- the reaction CNH* → NH* + C* on Ru(10-15): harmonic transition-state theory on rev-vdW-DF2 (remark: this method missed its lab check on barriers) log10 of the rate constant of the forward reaction in s⁻¹ at 200 °C 1.8, log10 of the rate constant of the forward reaction in s⁻¹ at 300 °C 3.8, log10 of the rate constant of the forward reaction in s⁻¹ at 400 °C 5.2, log10 kb (s⁻¹ per site, unit coverages) at 300 °C 3.5
- MoF* dissociation to Mo* and F* on the Mo(110) surface: harmonic transition-state theory on r2SCAN+rVV10//rev-vdW-DF2 (remark: the same calculation in rev-vdW-DF2 missed its lab check on barriers) log10 of the rate constant of the forward reaction in s⁻¹ at 200 °C 6.1, log10 of the rate constant of the forward reaction in s⁻¹ at 300 °C 7.2, log10 of the rate constant of the forward reaction in s⁻¹ at 400 °C 8.0, log10 kb (s⁻¹ per site, unit coverages) at 300 °C 8.7